Calculated properties

InYSTe (space group R3m) by MACE-MPA-0 (machine-learned potential) → ΔEf -1.19 eV atom⁻¹
Ag2Cs2SeTe (space group P-6m2) by AM05 → ΔEf -0.67 eV atom⁻¹
HgCu2Br2I2 (space group P1) by WC (remark: doubtful: it includes the strain energy of another functional's geometry) → ΔEf -0.40 eV atom⁻¹
BAl6N6As (space group R3m) by HSE → ΔEf -1.01 eV atom⁻¹
AuRb4Br3 (space group Cmmm) by r²SCAN+D4 → ΔEf -1.63 eV atom⁻¹
ZnAg2Hf (space group Fm-3m) by rVV10 → ΔEf -0.01 eV atom⁻¹
InGa3As4 (space group Pmm2) by GGA-PBEsol → ΔEf -0.27 eV atom⁻¹
SrLaSi4 (space group I-4m2) by r²SCAN → ΔEf -0.58 eV atom⁻¹
SrCu3Ag2 (space group Imm2) by WC → ΔEf 0.08 eV atom⁻¹
Sn3Cd3S2Se4 (space group P-3m1) by r²SCAN → ΔEf -0.54 eV atom⁻¹
CdMgS2 (space group I-42d) by GAM → ΔEf -0.81 eV atom⁻¹
Cd2K3Cl7 (space group I4/mmm) by vdW-DF-C09 → ΔEf -1.92 eV atom⁻¹
Zn2FeMnY4C2 (space group I4/mmm) by DFT-LDA (remark: doubtful: it includes the strain energy of another functional's geometry) → ΔEf -0.36 eV atom⁻¹
LuNi4Ge (space group F-43m) by r²SCAN → ΔEf -0.31 eV atom⁻¹
YHfPt4Ga2 (space group P-6m2) by r²SCAN → ΔEf -1.10 eV atom⁻¹
Ga7P4Sb3 (space group R3m) by PBEsol+D3 (remark: doubtful: it includes the strain energy of another functional's geometry) → ΔEf -0.20 eV atom⁻¹
Zn3Mg2S5 (space group R3m) by TM (remark: doubtful: it includes the strain energy of another functional's geometry) → ΔEf -1.04 eV atom⁻¹
Fe4Si3Ge (space group Im-3m) by r²SCAN → ΔEf -0.09 eV atom⁻¹
Al4As2PSb (space group I-4) by SCAN (remark: doubtful: it includes the strain energy of another functional's geometry) → ΔEf -0.52 eV atom⁻¹
MnInNO (space group Pmc21) by r²SCAN+rVV10 (remark: not the ground state; doubtful: it includes the strain energy of another functional's geometry) → ΔEf -0.93 eV atom⁻¹
TiRhNiCu (space group Pmmm) by HSE → ΔEf -0.53 eV atom⁻¹
WMoGe2Si2 (space group Cmmm) by WC → ΔEf -0.28 eV atom⁻¹
Zn2AgZr3 (space group P4/mmm) by rev-vdW-DF2 (remark: doubtful: it includes the strain energy of another functional's geometry) → ΔEf -0.21 eV atom⁻¹
B4AsP3 (space group Cm) by GGA-PBEsol → ΔEf -0.32 eV atom⁻¹
Mg4SSeTe2 (space group Amm2) by HSE → ΔEf -1.23 eV atom⁻¹
AuPd3Fe2 (space group P4/mmm) by SevenNet-l3i5 (machine-learned potential) → ΔEf -0.05 eV atom⁻¹
Mo2ZrSe8 (space group C2/m) by r²SCAN+D3(BJ) → ΔEf -0.45 eV atom⁻¹
LaNaGeO4 (space group P4/nmm) by vdW-DF-cx (remark: doubtful: it includes the strain energy of another functional's geometry) → ΔEf -2.47 eV atom⁻¹
CdZr3C (space group Pm-3m) by r²SCAN+rVV10 → ΔEf -0.56 eV atom⁻¹
Ru2Nb2CN (space group Pm) by GGA-PBEsol → ΔEf -0.23 eV atom⁻¹
In2Si2O7 (space group P2_1/c) by optB88-vdW (remark: doubtful: it includes the strain energy of another functional's geometry) → ΔEf -2.47 eV atom⁻¹
Ga4P2AsSb (space group P3m1) by DFT-LDA (remark: doubtful: it includes the strain energy of another functional's geometry) → ΔEf -0.25 eV atom⁻¹